DFT results

CaAuAs (P-6m2), +4.5% uniaxial strain along [1-100] by r2SCAN => lowest zone-centre optic mode frequency (negative when imaginary) 37.47 cm⁻¹